Simulation summary

1. unmodified GaN (10-10) surface, ordered monolayer of the phosphonic acid C6H7O3P (R-PO(OH)2 → RPO3H* + H*, R = phenyl, H* on a surface anion), 3.04 molecules per nm², 1 per cell: rev-vdW-DF2 (remark: this kind of calculation missed its lab check; protons moved, so the layer isn't quite the equation's product) monolayer thickness (from the uncoated surface's top atom to the molecules', not counting H) 6.7 Å
2. unmodified palladium (111), ordered monolayer of the phosphonic acid C18H39O3P (R-PO(OH)2 → RPO3H* + ½ H2, R = octadecyl), 5.09 molecules per nm², 1 per cell: rev-vdW-DF2 (remark: this kind of calculation missed its lab check; r2SCAN+rVV10's magnetism here may be an artefact) monolayer thickness (from the uncoated surface's top atom to the molecules', not counting H) 22.7 Å
3. unmodified rhodium (111), ordered monolayer of the phosphonic acid C6H7O3P (R-PO(OH)2 → RPO3H* + ½ H2, R = phenyl), 4.02 molecules per nm², 2 per cell: rev-vdW-DF2 (remark: this kind of calculation missed its lab check) monolayer thickness (from the uncoated surface's top atom to the molecules', not counting H) 6.9 Å
4. pristine α-Al2O3(0001), ordered monolayer of the carboxylic acid C12H25NO2 (R-COOH → RCOO* + H*, R = 11-aminoundecyl, H* on a surface anion), 5.11 molecules per nm², 1 per cell: rev-vdW-DF2 (remark: this kind of calculation missed its lab check) monolayer thickness (from the uncoated surface's top atom to the molecules', not counting H) 15.9 Å
5. bare Ti(0001), ordered monolayer of the amine C8H19N (R-NH2 → RNH2*, R = octyl), 5.39 molecules per nm², 2 per cell: rev-vdW-DF2 (remark: this kind of calculation missed its lab check; r2SCAN+rVV10's magnetism here may be an artefact; without spin, though the layer may be magnetic) monolayer thickness (from the uncoated surface's top atom to the molecules', not counting H) 12.0 Å
6. bare Ni(111), ordered monolayer of the thiol C12H23F3S (R-SH → RS* + ½ H2, R = 12,12,12-trifluorododecyl), 4.81 molecules per nm², 1 per cell: rev-vdW-DF2 (remark: this kind of calculation missed its lab check) monolayer thickness (from the uncoated surface's top atom to the molecules', not counting H) 15.8 Å
7. bare TiN(100), ordered monolayer of the thiol C11H22S (R-SH → RS* + ½ H2, R = undec-10-enyl), 3.74 molecules per nm², 1 per cell: rev-vdW-DF2 (remark: this kind of calculation missed its lab check) monolayer thickness (from the uncoated surface's top atom to the molecules', not counting H) 10.9 Å
8. unmodified ZrN (100) surface, ordered monolayer of the amine C4H11N (R-NH2 → RNH2*, R = butyl), 4.77 molecules per nm², 1 per cell: rev-vdW-DF2 (remark: this kind of calculation missed its lab check) monolayer thickness (from the uncoated surface's top atom to the molecules', not counting H) 7.0 Å
9. bare Cu(100), ordered monolayer of the thiol C6H5F9S (R-SH → RS* + ½ H2, R = 1H,1H,2H,2H-perfluorohexyl), 3.16 molecules per nm², 1 per cell: rev-vdW-DF2 (remark: this kind of calculation missed its lab check; without the metal adatoms that real thiolates bind) monolayer thickness (from the uncoated surface's top atom to the molecules', not counting H) 8.3 Å
10. unmodified silver (111), ordered monolayer of the phosphonic acid C6H6F9O3P (R-PO(OH)2 → RPO3H* + ½ H2, R = 1H,1H,2H,2H-perfluorohexyl), 2.78 molecules per nm², 1 per cell: rev-vdW-DF2 (remark: this kind of calculation missed its lab check) monolayer thickness (from the uncoated surface's top atom to the molecules', not counting H) 9.3 Å
11. (0001) face of beta-Si3N4 covered with 6.0 OH and 6.0 NH per nm², ordered monolayer of the silanetriol C6H7F9O3Si (O-H* + R-Si(OH)3 → O-Si(OH)2R* + H2O, R = 1H,1H,2H,2H-perfluorohexyl), 2 molecules per nm², 1 per cell: rev-vdW-DF2 (remark: this kind of calculation missed its lab check; the silanes aren't cross-linked) monolayer thickness (from the uncoated surface's top atom to the molecules', not counting H) 6.6 Å
12. bare Pt(111), ordered monolayer of the amine C4H11N (R-NH2 → RNH2*, R = butyl), 4.28 molecules per nm², 2 per cell: rev-vdW-DF2 (remark: this kind of calculation missed its lab check) monolayer thickness (from the uncoated surface's top atom to the molecules', not counting H) 6.4 Å
13. Si(111), with one OH on each top Si atom, ordered monolayer of the silanetriol C8H20O3Si (O-H* + R-Si(OH)3 → O-Si(OH)2R* + H2O, R = octyl), 3.13 molecules per nm², 2 per cell: rev-vdW-DF2 (remark: this kind of calculation missed its lab check; the silanes aren't cross-linked) monolayer thickness (from the uncoated surface's top atom to the molecules', not counting H) 7.8 Å
14. unmodified cobalt (0001), ordered monolayer of the phosphonic acid C12H24F3O3P (R-PO(OH)2 → RPO3H* + ½ H2, R = 12,12,12-trifluorododecyl), 3.17 molecules per nm², 1 per cell: rev-vdW-DF2 (remark: this kind of calculation missed its lab check) monolayer thickness (from the uncoated surface's top atom to the molecules', not counting H) 12.3 Å
15. rutile SnO2, clean (110) surface, ordered monolayer of the phosphonic acid C11H25O3P (R-PO(OH)2 → RPO3H* + H*, R = undecyl, H* on a surface anion), 4.66 molecules per nm², 2 per cell: rev-vdW-DF2 (remark: this kind of calculation missed its lab check; sensitive to the slab's thickness; not every molecule is bonded to the surface; a proton has passed between the heads, so the equation gives their average form) monolayer thickness (from the uncoated surface's top atom to the molecules', not counting H) 14.1 Å
16. bare MgO(100), ordered monolayer of the thiol C4H10S (R-SH → RS* + H*, R = butyl, H* on a surface anion), 4.55 molecules per nm², 2 per cell: rev-vdW-DF2 (remark: this kind of calculation missed its lab check; protons moved, so the layer isn't quite the equation's product) monolayer thickness (from the uncoated surface's top atom to the molecules', not counting H) 6.9 Å
17. bare Nb(110), ordered monolayer of the phosphonic acid C8H19O3P (R-PO(OH)2 → RPO3H* + ½ H2, R = octyl), 4.34 molecules per nm², 1 per cell: rev-vdW-DF2 (remark: this kind of calculation missed its lab check) monolayer thickness (from the uncoated surface's top atom to the molecules', not counting H) 11.3 Å